DFT results

CsCl-type TiRu by LDA (VWN) => electronic DOS in a window of about ±0.2 eV centered on the Fermi energy 0.273 states/eV per atom, Fermi-surface average of vF 6.607 10⁵ m/s
Ru2AsS (Pmm2), pressure: 10 GPa by PBEsol+SOC => electronic DOS in a window of about ±0.2 eV centered on the Fermi energy 0.515 states/eV per atom, Fermi-surface average of vF 3.740 10⁵ m/s
L12 Au3Ni by WC (remark: doubtful) => electronic DOS in a window of about ±0.2 eV centered on the Fermi energy 0.564 states/eV per atom
Cu2CdSiO4 (P4mm) by PBE+U => electronic DOS in a window of about ±0.2 eV centered on the Fermi energy 0.424 states/eV per atom